DFT results

[DFT (PBEsol)] Mn diffusion in the Cu bulk (remark: the same calculation in r2SCAN missed its lab check): energy penalty for substitutional occupancy by Mn relative to its most stable state there = 0.00 eV, relative stability of the Mn_Cu–V_Cu pair (energy above the most stable Mn state there) = 1.25 eV
[r2SCAN meta-GGA] Mn diffusion along the coincidence interface of Cu(111) with β-Si3N4(0001), matched at 9:1 surface cells, rotated by 0°, Si3N4 strained by -0.3% and -0.3% (remark: this method missed its lab check; an idealized interface): energy penalty for substitutional occupancy by Mn relative to its most stable state there = 0.00 eV, relative stability of the Mn_Cu–V_Cu pair (energy above the most stable Mn state there) = 0.65 eV, Mn interstitial(cy) energy relative to the Mn ground-state configuration there = 0.42 eV
[r2SCAN meta-GGA] Mn diffusion along the Cu(111)/N-terminated TiN(111) coincidence interface, 4:3 coincidence cell, rotation angle 30°, TiN strained by -2.4% and -2.4% (remark: this method missed its lab check; an idealized interface): energy penalty for substitutional occupancy by Mn relative to its most stable state there = 0.00 eV, relative stability of the Mn_Cu–V_Cu pair (energy above the most stable Mn state there) = 0.16 eV